## Mn2HfZr2S8 (C2/m)
PBEsol+SOC results
net spin moment: 0.75 μ_B/atom

## CoAu<sub>5</sub> (#123)
PBEsol results
net spin moment: 0.30 μ_B/atom